DFT results

Calculations on C22H16N2O (space group No. 1) with r²SCAN+rVV10 yield an elastic stiffness constant C45 of 2.1 GPa, an elastic stiffness constant C46 of 2.1 GPa and an elastic stiffness constant C56 of -1.2 GPa.
With DFT (r2SCAN), we obtain for the Co-Ni-Rh-Al compound Co2NiRhAl4 (space group No. 166) a formation energy per atom of -0.7 eV atom⁻¹.
Calculations on Ba2BN2F (space group No. 62) with DFT (r2SCAN) yield a Ba 5p orbital occupancy per atom of 5.9, an occupied Ba 5p band center relative to the valence band maximum of -11.80 eV, a B 2p orbital occupancy per atom of 1.6, an occupied B 2p band center relative to the valence band maximum of -2.62 eV, a N 2p orbital occupancy per atom of 4.5 and an occupied N 2p band center relative to the valence band maximum of -1.90 eV.
Calculations on Ba3CaTi2O8 (space group P-3m1) with DFT (r2SCAN) yield a magnitude of C_Q(Ti) of 23.5 MHz and a frequency of the uppermost Ti NQR line of 5.03 MHz.
Calculations on lanthanum magnesium gallium germanide (LaMgGaGe2) (space group No. 156) with DFT (r2SCAN) yield an orbital-resolved DOS at E_F for La 5d (eV⁻¹ per La atom) of 0.035, an orbital-resolved DOS at E_F for La 4f (eV⁻¹ per La atom) of 0.015, an orbital-resolved DOS at E_F for Ga 4s (eV⁻¹ per Ga atom) of 0.015, an orbital-resolved DOS at E_F for Ga 4p (eV⁻¹ per Ga atom) of 0.010, an orbital-resolved DOS at E_F for Ge 4s (eV⁻¹ per Ge atom) of 0.004 and an orbital-resolved DOS at E_F for Ge 4p (eV⁻¹ per Ge atom) of 0.034.
With DFT (r2SCAN), we obtain for the Sc-Mg-Pd compound ScMg4Pd15 (space group No. 123) an atomic volume of 15 Å³/atom.
Calculations on strontium nickel titanium sulfide (SrNiTiS3) (space group No. 11) with DFT (r2SCAN) yield a calculated direct gap E_g^dir of 0.10 eV.
With DFT (r2SCAN), we obtain for Y5Sc4 (space group P63/mcm) a real part of the dielectric function at 633 nm of 0.50 and an imaginary part of the relative permittivity at 633 nm of 21.
Calculations on SrSeHBr (space group No. 12) with r²SCAN+rVV10 yield an E above hull of 67 meV atom⁻¹, a cohesive energy of 3.56 eV atom⁻¹ and a density of 3.52 g/cm3.
Calculations on BiSrBS4 (space group No. 12) with r²SCAN+rVV10 yield a m_e* along b of 0.20 m₀, an electron effective mass at 3° from the a axis of 6.5 m₀ and an electron effective mass in a direction tilted 3 degrees from the perpendicular to the ab plane of 8.8 m₀.
Calculations on lanthanum molybdenum ruthenium phosphide (LaMoRuP2) (space group No. 119) with DFT (r2SCAN) yield an average Bader volume of La of 21.5 Å3, an average Bader volume of Mo of 15.5 Å3, an average Bader volume of Ru of 17.2 Å3 and an average Bader volume of P of 18.4 Å3.
Calculations on CsAc(SO4)2 (space group P21/m) with DFT (r2SCAN) yield an effective mass of holes at 7° to the a-axis of 3.6 m₀, an effective hole mass along a direction tilted 7° from the normal to the a–b plane of 10 m₀ and a hole effective mass along the b axis of 21 m₀.
With DFT (r2SCAN), we obtain for neptunium ruthenium silicide (NpRu2Si2) (space group No. 139) a perceptual lightness L* of 75, an a* coordinate in CIELAB color space of -2, a CIELAB yellow-blue coordinate b* of 6 and a chroma in the CIE L*a*b* colour space of 6.
Calculations on bismuth selenide (Bi3Se4) (space group No. 12) with r²SCAN+rVV10 (remark: metallic, and in good metals electrons carry most of the heat) yield a ratio of bulk to shear moduli (K/G) of 4.45, a longitudinal wave speed c_L of 2.72 km/s, a shear wave velocity of 1.13 km/s, an average speed of sound of 1.28 km/s, a Debye temperature T_D of 121 K and a lower limit of lattice thermal conductivity of 0.28 W/m·K.
Calculations on lanthanum gallium germanide (La4GaGe3) (space group No. 25) with DFT (r2SCAN) yield a logarithmic derivative of the magnetic moment with respect to volume of -0.05 and a bulk modulus of 63.8 GPa.
Calculations on CsCuPuTe3 (space group Cmcm) with r²SCAN+rVV10 yield an occupied Pu 5f band center relative to the valence band maximum of -1.32 eV, a Te 5s orbital occupancy per atom of 1.7, an occupied Te 5s band center relative to the valence band maximum of -10.55 eV, a Te 5p orbital occupancy per atom of 4.5 and an occupied Te 5p band center relative to the valence band maximum of -2.02 eV.
With DFT (r2SCAN), we obtain for the Ti-Nb-Ru compound TiNbRu2 (space group No. 225) an elastic stiffness constant C11 of 341 GPa, an elastic stiffness constant C12 of 190 GPa and an elastic stiffness constant C44 of 85.5 GPa.
Calculations on the Ba-Ni-Zn compound BaNiZn11 (space group No. 12) with DFT (r2SCAN) yield a σ_abs/V for a small spherical nanoparticle in water at λ = 400–700 nm of 11 μm²/μm³ and a σ_abs/V for a small spherical nanoparticle in water at λ = 700–1350 nm of 3.4 μm²/μm³.
With DFT (r2SCAN), we obtain for the Mg-Bi compound Mg3Bi (space group No. 221) a bare intraband plasma frequency ħω_p of 7.05 eV, an energy of the lowest plasmon mode of 12.11 eV, a Q_LSP (−ε′/ε″) at 633 nm of 0.41, a total solar absorptance of an opaque surface of 28 %, a visible light transmittance of a 10 nm film of 22 % and an average interband ε₂ between 800 and 2500 nm of 38.
With r²SCAN+U shifted to the HSE06 gap, we obtain for NbMnLaBaO6 (space group No. 1) a refractive index n (λ → ∞) of 2.15, a high-frequency dielectric constant ε_∞ of 4.64, a real part of the complex refractive index at 589 nm of 2.22, a long-wavelength refractive-index anisotropy of 0.020, a birefringence at 589 nm of 0.018 and a ν_d of 23.
Calculations on GdLuV2O8 (space group I-4m2) with DFT (r2SCAN) yield a Gd magnetic moment of 6.87 μ_B.
Calculations on scandium platinum boride (Sc2Pt6B) (space group No. 166) with DFT (r2SCAN) yield an intensity reflection coefficient at 450 nm of 58 %, an intensity reflection coefficient at 550 nm of 57 %, an intensity reflection coefficient at 633 nm of 60 % and an intensity reflection coefficient at 650 nm of 60 %.
With DFT (r2SCAN), we obtain for Ca2RhIr3As4 (space group P-4m2) an imaginary dielectric function ε_2 (interband only) at 0.5 eV of 57, an imaginary dielectric function ε_2 (interband only) at 0.75 eV of 46, an imaginary dielectric function ε_2 (interband only) at 1 eV of 33, an imaginary dielectric function ε_2 (interband only) at 1.25 eV of 23, an imaginary dielectric function ε_2 (interband only) at 1.5 eV of 23 and an imaginary dielectric function ε_2 (interband only) at 2 eV of 14.
Calculations on ZnLaSbO (space group No. 129) with DFT (r2SCAN) yield an atomic volume of 21 Å³/atom.